According to transition-state theory on RPBE//r2SCAN+rVV10, the reaction O-AlEt2* + H2O → O-AlEt(OH)* + C2H6 (co-reactant's ligand exchange; following O-H* + AlEt3 → O-AlEt2* + C2H6; the grafted Al is bonded to two O of the surface) on ($\bar{1}$11) surface of monoclinic ZrO$_2$, hydroxylated with 4.5 bridging OH per nm² (1.33 nm² cell) (remark: r2SCAN+rVV10 missed its lab check on barriers; a higher saddle may lie on the way; a lower path may exist; the barrier may be largely the molecule's release from another site) has a log10 of the reaction rate per free site (s⁻¹) from the gas phase at 1 Torr and 400 °C of -3.9, a log_10 k(100 °C) for barrier crossing by the adsorbed reactant (k in s⁻¹) of -6.0, a log_10 k(200 °C) for barrier crossing by the adsorbed reactant (k in s⁻¹) of -2.0, a log_10 k(300 °C) for barrier crossing by the adsorbed reactant (k in s⁻¹) of 0.5 and a log_10 k(400 °C) for barrier crossing by the adsorbed reactant (k in s⁻¹) of 2.3.

According to r2SCAN, an O atom (bonded to 2 In and 1 Ga at 1.86 to 2.28 Å) in amorphous In-Ga oxide (In:Ga = 2:1) (defect-free, quenched sample 5) (remark: such values missed their lab check; a learned potential made the glass) has a ¹⁷O quadrupole coupling constant (C_Q) of 4.62 MHz and an EFG tensor asymmetry of 0.19.

At the LAK on r2SCAN geometries level, germanium (space group Fd-3m) substitutionally doped with magnesium to 6.8×10²⁰ atoms/cm³ (1.56 atomic percent) (periodic array of neutral dopants, at the undoped r2SCAN lattice, no spin-orbit coupling, conduction band edge taken at L) (remark: not checked against measurements) shows a shift of the lowest VBM sublevel (doped − undoped) of -0.657 eV, a spectral weight carried by the lowest component of the split valence band maximum of 15 %, a shift caused by doping in the second lowest of the levels split from the top of the valence band of 0.223 eV and a VBM spectral weight (second split component from the bottom) of 84 %.

At the PBEsol on HSE06 geometries level, the complex formed by Si substituting for As and a Ga vacancy defect (SiAs–VGa) in cubic gallium arsenide (charge -1, spin 1/2, about Cs symmetry, nucleus: As with 3 Ga at 2.42 to 2.46 Å, 3.74 Å from the atom with the most spin, mean of 2 alike) (remark: this charge is never the stable one; not a gapped ground state in this method) shows a quadrupole coupling constant e²qQ/h of ⁷⁵As of -28.4 MHz and an atomic spin population (Voronoi partitioning) of 0.055 electrons.

At the RPBE level, interfacial Ge in the Cu(111)/Ta-TaN(0001) coincidence interface (Ta-terminated TaN, WC structure type) (one solute atom per 0.66 nm², matched at 4:3 surface cells, rotated by 30°, TaN strained by -0.6% and -0.6%) (remark: not checked against measurements; an idealized interface, with no sites tried inside the TaN) shows a lowest segregation energy, referenced to a substitutional site in bulk Cu (negative values favour segregation) of -0.40 eV.

At the r2SCAN+rVV10 level, a bilayer of HfSSe (S-Hf-Se from the bottom) sliding from AbC AbC to AbC BcA stacking (sites lettered from the bottom, anions in capitals) (remark: not checked against measurements) shows an interlayer slip barrier from AbC BcA stacking of 4.70 meV per unit cell and a max. interlayer shear stress τ$_{max}$ leaving AbC AbC stacking order of 423 MPa.

At the r2SCAN level, C atom migration along the coincidence-matched Ir(111)/TiN(111) heterointerface with Ti-terminated TiN (matched at 16:13 surface cells, rotated by 13.9°, TiN strained by 0.8% and 0.8%) (remark: this method missed its lab check; an idealized interface; metastable, as the host can rebuild around the defect) shows a ΔE$_{sub}$ of C relative to the most stable C state there of 2.37 eV.

At the HSE06 level, the complex formed by Ca substituting for Al and a N vacancy defect (CaAl–VN) in wurtzite aluminum nitride [P6$_3$mc] (in its lowest form at each charge) (remark: not checked against measurements) shows a P$_{min}$ (q = +2, E$_F$ at VBM), lowest principal value of the elastic dipole tensor P$_{ij}$ (P > 0 for expansion) of 13.3 eV, an intermediate principal double-force moment of the defect (elastic dipole, positive = expansive), charge +2, Fermi level at the top of the valence band of 13.8 eV and a most positive principal value of the elastic dipole tensor for charge state +2, Fermi level pinned at the VBM (positive for an expansive defect) of 23.8 eV.

At the r2SCAN+rVV10//rev-vdW-DF2 level, Ru(chd) adsorbed on Al/Ru-terminated RuAl(110) (chd: 1,3-cyclohexadiene) (remark: the same calculation in rev-vdW-DF2 missed its lab check; the slab's lower magnetic state isn't used) shows a formation energy w.r.t. Ru(s) + CH$_4$(g) + H$_2$(g) of 6.36 eV.

According to r2SCAN+rVV10, the short-circuited Mo(110)/Pca2_1-Hf$_{0.5}$Zr$_{0.5}$O$_2$(001)/Mo(110) heterostructure (8 cation planes thick, ordered alloy, bcc Mo strained to fit the film, abrupt single-domain model, polarization counted from cubic fluorite, polarized from bottom to top, with one added O atom between cation planes 2 and 3 from the bottom, one per 79 Å², neutral cell, planes counted from the interface that the polarization points away from) (remark: not checked against measurements) has an electronic density of states D(E$_F$) in cation layer 7 of 0.0087 per eV per cation and an electronic density of states D(E$_F$) in cation layer 8 of 0.17 per eV per cation.

At the PBEsol on HSE06 geometries level, La on Hf's site next to N on O's site in monoclinic HfO2 [P21/c] (charge -1, spin 1/2, on the O site with 4 Hf at a mean 2.20 Å, about C1 symmetry, nucleus: O with 4 Hf at 2.11 to 2.32 Å, 2.58 Å from the atom with the most spin) (remark: this charge is never the stable one) shows a ¹⁷O A$_{iso}$ of -13.3 MHz, an axial component of the ¹⁷O hyperfine tensor, (A∥ − A$_{iso}$)/2 of -7.10 MHz, an oxygen-17 quadrupole coupling constant (QCC) of -0.82 MHz and an atomic spin population (Voronoi partitioning) of 0.044 electrons.

At the r2SCAN+rVV10 level, polar orthorhombic (Pca21) HfO$_2$ with Sc on 12.5% of the cation sites and Mo on 6.25% of the cation sites (stress-free, one quasi-random Hf26Sc4Mo2O64 cell, single domain, axis 1 the long one and 3 along the polarization as counted from fluorite) (remark: not checked against measurements) shows a piezoelectric strain coefficient d$_{33}$ of -2.3 pm/V, a piezoelectric strain coefficient d$_{31}$ of -5.3 pm/V, a piezoelectric strain coefficient d$_{32}$ of -2.1 pm/V, a piezoelectric strain coefficient d$_{15}$ of -5.0 pm/V, a piezoelectric strain coefficient d$_{24}$ of 6.7 pm/V and a piezoelectric strain coefficient d33,f of a laterally clamped film, along c of -4.25 pm/V.

At the ωB97X-D3(BJ) level, gaseous P(NEtMe)2(OH) (name: bis(ethylmethylamino)(hydroxy)phosphine) shows an E$_{ZPE}$ of 6.520 eV.

According to r2SCAN, rutile GeO$_2$ (P42/mnm) doped with Cl on 1.04% of the O sites (7.5×10²⁰ cm⁻³) (periodic array of neutral dopants, at the undoped r2SCAN lattice, no spin-orbit coupling) (remark: the same calculation in HSE06 missed its lab check) has an increase in the optical gap ΔE$_g$,opt (undoped host, rigid bands, equal electron density) of 1.048 eV, an electron optical mass (pristine host, rigid-band model, same carrier concentration) of 0.412 m0 and a bare plasma energy for the same number of electrons in the rigid bands of the undoped host of 1.58 eV.

According to rev-vdW-DF2, CH$_3$CH$_2$OH* → CH$_3$CH$_2$O* + H* on Ru(0001) already carrying 2.0 × 10¹⁴ CH$_2$CHCHCH$_2$/cm² (1.02 nm² cell) (remark: not checked against measurements) has a reaction energy E$_{rxn}$, non-interacting separate adsorbates of -0.71 eV.

At the rev-vdW-DF2 level, SiH$_2$I$_2$* dissociating to SiHI$_2$* and H* on δ-Ni$_2$Si(100) (b < a < c), Ni-terminated and precovered with 22.9 Ni/nm² (1.05 nm² cell) (remark: this method missed its lab check on clean surfaces' barriers; an adsorbed state may be short-lived; the saddle is mainly another motion than the bond's breaking; further bonds break past the saddle) shows a transition-state energy relative to the separately adsorbed products of 1.81 eV.

At the r2SCAN level, cubic purple plague [Fm$\bar{3}$m] (fluorite-type structure, in shear on (001) along [110], other stresses relaxed) (remark: past the first instability in r2SCAN) shows a bond length d of the most stretched Al–Al pair at a shear strain of 28% of 3.424 Å.

According to LAK on r2SCAN geometries, heavily arsenic-doped β-Ga$_2$O$_3$ (C2/m) with dopants occupying 4.17% of the gallium sites (1.6×10²¹ atoms/cm³) (periodic array of neutral dopants, site beside 6 O, at the undoped r2SCAN lattice, site symmetry m, no spin-orbit coupling) (remark: not checked against measurements; another form is close in energy, and other methods may prefer it; one dopant per cell can't show mixed charge states) has a host-band free-carrier count per dopant of 0.00.

At the r2SCAN+rVV10 level, a surface O atom (bonded to H and Ti, and to Al of the adsorbate; donating an H bond to O; 0.1 Å below the adsorbate-free surface's top heavy atom) beside the adsorbed product of the step O-H* + AlMe3 → O-AlMe2* + CH4 on hydroxylated anatase TiO2(001), with 4.7 terminal OH per nm² (coverage 0.78 per nm²) (remark: the real surface's full reconstruction is left out; the product may have lower forms) shows a length of the O–H bond of 1.02 Å, a length of the O–Ti bond of 1.88 Å, a distance from surface O to the bonded Al atom of the adsorbate of 1.90 Å and a hydrogen-bond distance from the donated H to the O acceptor of 1.52 Å.

At the rev-vdW-DF2 on r2SCAN+rVV10 geometries level, one Cd atom on free-standing monolayer 1H-MoTe2 with one Mo vacancy (remark: the same calculation in r2SCAN+rVV10 missed its lab check) shows an E$_{ads}$ at the most favorable site, referenced to the isolated atom, positive for binding of 1.08 eV, an E$_{TS}$ − E$_{free}$ atom for penetration through the sheet of 0.04 eV, a lowest-energy-site energy with respect to an adatom on the pristine monolayer of -0.91 eV and an energy relative to an adatom on the pristine sheet at the transition state for passing through of 0.21 eV.

At the rev-vdW-DF2 level, CCHCHCHCHC/Pt(111) (remark: this method missed its lab check) shows a formation energy relative to CH$_4$(g) and H$_2$(g) of 6.06 eV.

At the r2SCAN+rVV10 level, initially unpassivated rhodium (111) surface with chlorine adsorbed to an areal density of 5.4 atoms/nm² (0.75 nm² cell) (remark: r2SCAN+rVV10's magnetism here may be an artefact; this method missed its lab check on level shifts) shows a Φ of 5.19 eV and a Δφ vs. the unmodified surface of -0.05 eV.

According to B3LYP-D4/C-PCM, the second transition state for Cd–Te bond cleavage in Cd(OH)(H$_2$O)$_2$-TeH (CdTe cluster model) by HCl in aqueous solution (3 further explicit waters, etchant at 1 mol/L, its parts already together, a path on which the metal first binds the new group; at this point: Cd-Te breaks) has a r(Cd–Te_leaving) of 3.736 Å and an unsigned wavenumber of the imaginary mode of 58 cm^-1.

According to PW6B95-D3(BJ)//ωB97X-D3(BJ), the gas-phase protolysis Pt(acac)2 + CH3CH(CH3)OH → Pt(CH3CH(CH3)O)(acac) + Hacac (Hacac: acetylacetone (enol), acac: acetylacetonate) (remark: the same calculation in ωB97M-V missed its lab check on activation energies) has an activation enthalpy ΔH‡ at 298 K for the singlet pathway from isolated reactants of 102.4 kJ/mol.

At the r2SCAN level, the recoil ejection of MoBr from the surface of surface obtained by adding 7.2 Br atoms per nm² to bare Mo(110) (kick along the outward normal to the group MoBr as a whole with ligands that it shared with its neighbours, which has 10 Mo-Mo, 1 Mo-Br and 2 Br-Mo bonds to the surface and whose Mo lies 2.07 Å below the highest atom, 0.84 nm² cell at 0 K) shows a pre-recoil average Bader net charge of the bromine atoms bonded to it of -0.50 e and a pre-recoil average Bader net charge of the molybdenum atoms bonded to it of 0.14 e.

According to RPBE//r2SCAN+rVV10, the ligand transfer F* + TiBr4 → Br* + TiFBr3, which hands Br to a top Zn atom (originally bonded to 4 F and 1 O) on fluorinated wurtzite ZnO(10-10), with 11.9 F per nm² (1.34 nm² cell) (remark: r2SCAN+rVV10 missed its lab check on barriers; a higher saddle may lie on the way; a lower path may exist; the barrier may be largely the molecule's release from another site; the surface is metastable, as it has a lower form) has a transition-state energy relative to the separated reactants of 0.58 eV and an E$_{TS}$ − E$_{products}$(ads) of 0.58 eV.

According to r2SCAN+rVV10, a polar o-phase (Pca21) ZrO$_2$ (100) film with 6 layers of metal ions and vacuum on both sides (polar axis c, 1×2 cell, bare, doped with 1 Ta for Zr and 1 N for O per 51 Å² cell, dopants in the middle layers) (remark: not checked against measurements; the doped film is only metastable) has an E$_{sol}$ relative to monoclinic TaON (taken up) and monoclinic ZrO$_2$ (given off) of 0.540 eV per Ta and a magnitude of the change in the vacuum-level step ΔE$_{vac}$ due to doping of 0.03 eV.

According to HISS, a threefold-coordinated As with a dangling bond (bonded to one Al, one Ga and one In) near the interface of Al$_2$O$_3$ on As-terminated (001) In$_{0.5}$Ga$_{0.5}$As (1.1 Å into the In0.5Ga0.5As from interface 1, the upper As-terminated (001) face of In0.5Ga0.5As against Al2O3, total charge 0, reaction: among the atoms of As-H + HF, a step that breaks As-H, Al-O and F-H and forms As-As, O-Al, O-Al, Al-O, Al-O and H-H) (remark: one path at one site in one model; an end point may not be fully relaxed; may include a change elsewhere in the stack; not checked against measurements) has an E$_{IS}$ − [E(neutral passivated site) + E(HF, gas)] of 0.38 eV and a relative energy of the final state (zero = neutral passivated site alone + HF gas) of -1.10 eV.

At the r2SCAN+rVV10 on rev-vdW-DF2 geometries level, an ordered monolayer of the amine C12H27N (R-NH2 → RNH2*, R = dodecyl) on clean RuO$_2$(110) surface (2.55 molecules per nm², 1 per cell) (remark: not checked against measurements; r2SCAN+rVV10's magnetism here may be an artefact) shows a substrate work function before coating of 5.60 eV.

At the rev-vdW-DF2 level, the band of the O-H stretch of hydrogen-bonded OH bonded to Ga and In (one mode per cell) at the reacting site after the step O-SiH3* + H2O → O-SiH2(OH)* + H2 (earlier: SiH3(NiPr2) binds at O-H and loses NiPr2 as HNiPr2) on a-InGaZnO$_4$ (6.9 OH/nm²) (1.2 nm² cell) (remark: one small patch, and a learned potential made the glass; the product may have lower forms) shows a bond length averaged over the stretching bonds of 1.004 Å.

According to r2SCAN, a Zn atom (bonded to 5 O; 3.55 Å from the defect) at interstitial H (charge -1; as a hydroxyl; nearest metals Zn at 2.2 Å, Zn at 2.4 Å, Zn at 2.5 Å, Zn at 2.5 Å and Zn at 2.6 Å) in amorphous ternary oxide containing indium and zinc in a mole ratio of 1 to 2 (remark: not checked against measurements; a learned potential made the glass; it may ionize in a larger cell; metals trap two of the electrons, and in HSE06 such forms are almost never as stable as charge +1; includes a lasting rearrangement of the glass; without the cell's charged background, about 0.2 eV higher per unit of positive charge; with the core hole its sign may differ) has an initial-state chemical shift of the Zn 1s binding energy from its mean in the defect-free film of -0.20 eV and a Zn 1s BE shift (initial state only, same atom, defective minus pristine) of 0.03 eV.

At the HSE06 level, the complex formed by Be substituting for Ga and Ti substituting for Ga (BeGa–TiGa) in β-gallium oxide [C2/m] (charge +1, spin 1/2, on the Ga site with 4 O at a mean 1.84 Å and the Ga site with 6 O at a mean 2.00 Å, about Cs symmetry, nucleus: Be with 4 O at 1.59 to 1.92 Å, part of the defect, 1.92 Å from the atom with the most spin) shows a principal ⁹Be hyperfine coupling smallest in magnitude of 0.26 MHz, a principal ⁹Be hyperfine coupling of middle magnitude of 3.55 MHz and a ⁹Be hyperfine eigenvalue with the largest magnitude of 3.58 MHz.